DFT results

ScPd₂Au₆ (space group C2/m) by DFT (r2SCAN) => elastic constant C44 51.2 GPa, elastic constant C55 41.8 GPa, elastic constant C66 63.2 GPa, elastic constant C15 1.2 GPa, elastic constant C25 0.3 GPa, elastic constant C35 2.2 GPa
Li₄UO₅ (space group I4/m) by DFT (r2SCAN) => elastic constant C11 150 GPa, elastic constant C12 41.9 GPa, elastic constant C13 54.1 GPa, elastic constant C33 198 GPa, elastic constant C44 63.6 GPa, elastic constant C66 51.6 GPa